{"formula": "Ag2CdGeSe3Te", "sg": "Cm, No. 8", "xc": "PET-OMAD-S (machine-learned potential)", "compression modulus [GPa]": 49}
{"formula": "ordered Hf0.5Zr0.5TaW2C4", "sg": "P-1, No. 2", "xc": "PET-OMAD-S (machine-learned potential)", "compression modulus [GPa]": 306}
{"formula": "KMo3Te3", "sg": "P63/m, No. 176", "xc": "HSE06", "compression modulus [GPa]": 28}
{"formula": "Sr4IrPt3Si4", "sg": "I-42m, No. 121", "xc": "PET-MAD-S 1.6 (machine-learned potential)", "compression modulus [GPa]": 23}
{"formula": "PtIn", "sg": "Pm-3m, No. 221", "xc": "PBEsol", "compression modulus [GPa]": 163}
{"formula": "PtNi2Cu3", "sg": "P-6m2, No. 187", "xc": "SevenNet-0 (machine-learned potential)", "compression modulus [GPa]": 173}
{"formula": "MgPd5Zn2", "sg": "I4/mmm", "xc": "PBEsol", "compression modulus [GPa]": 157}
{"formula": "ordered Ta2NbMo0.5W0.5Co2", "sg": "Amm2, No. 38", "xc": "MACE-MPA-0 (machine-learned potential)", "compression modulus [GPa]": 253}
{"formula": "ZrTi2Pt2NiGe3", "sg": "Cm", "xc": "MACE-MPA-0 (machine-learned potential)", "compression modulus [GPa]": 153}
{"formula": "ordered Ge1.5Si1.5C4", "sg": "R3m, No. 160", "xc": "PET-OMAD-S (machine-learned potential)", "compression modulus [GPa]": 203}
{"formula": "PdNi2B", "sg": "Cmcm, No. 63", "xc": "PET-OMat-S (machine-learned potential)", "compression modulus [GPa]": 200}
{"formula": "ordered CdGe0.5Si0.5P2", "sg": "I-4, No. 82", "xc": "LDA", "compression modulus [GPa]": 85}
{"formula": "MnV4PtC2", "sg": "Immm", "xc": "PBEsol", "compression modulus [GPa]": 283}
{"formula": "Ba2Sr2P2O", "sg": "I4/mmm, No. 139", "xc": "LDA", "compression modulus [GPa]": 55}
{"formula": "ordered GaSe0.75S0.25", "sg": "Cm, No. 8", "xc": "rVV10", "compression modulus [GPa]": 32}
{"formula": "La4AsTe3", "sg": "I4/mmm, No. 139", "xc": "PBEsol", "compression modulus [GPa]": 64}
{"formula": "Sc5Fe", "sg": "P-1, No. 2", "xc": "PBEsol", "compression modulus [GPa]": 65}
{"formula": "Ag2PdSn", "sg": "P-6m2, No. 187", "xc": "PBEsol", "compression modulus [GPa]": 99}
{"formula": "Sc8As3Se4", "sg": "C2/m, No. 12", "xc": "PBEsol", "compression modulus [GPa]": 85}
{"formula": "YZrSe3", "sg": "P21/m, No. 11", "xc": "PET-MAD-S 1.6 (machine-learned potential)", "compression modulus [GPa]": 66}
{"formula": "SrAgCuGe2", "sg": "I-4m2, No. 119", "xc": "PBEsol", "compression modulus [GPa]": 77}
{"formula": "Ta3Mo5", "sg": "I4mm, No. 107", "xc": "PBEsol", "compression modulus [GPa]": 254}
{"formula": "Ti6NO2", "sg": "P-31m, No. 162", "xc": "MACE-MPA-0 (machine-learned potential)", "compression modulus [GPa]": 188}
{"formula": "MnCuGa", "sg": "P-62m, No. 189", "xc": "PBEsol", "compression modulus [GPa]": 134}
{"formula": "FePt4Ni7", "sg": "P-1, No. 2", "xc": "EAM (force field)", "compression modulus [GPa]": 198}
{"formula": "MgSc2SnO6", "sg": "P-3m1, No. 164", "xc": "PBEsol", "compression modulus [GPa]": 124}
{"formula": "GeSSe", "sg": "P21/c, No. 14", "xc": "PET-OMat-S+D3(BJ) (machine-learned potential)", "compression modulus [GPa]": 18}
{"formula": "MgHg5SeTe5", "sg": "Cm, No. 8", "xc": "PET-OMat-S (machine-learned potential)", "compression modulus [GPa]": 33}
{"formula": "Nb3Mo13", "sg": "Pm-3m, No. 221", "xc": "r2SCAN", "compression modulus [GPa]": 255}
{"formula": "AgSeF5", "sg": "Cc", "xc": "PET-MAD-S 1.6 (machine-learned potential)", "remark": "doubtful: it relaxed to a cell whose proportions differ from the given one's by over 8%", "compression modulus [GPa]": 25}
{"formula": "In3AlGa2Sb6", "sg": "P31m", "xc": "LDA", "compression modulus [GPa]": 50}
{"formula": "ordered BaZnSe0.5S1.5", "sg": "Pm, No. 6", "xc": "PBEsol", "compression modulus [GPa]": 29}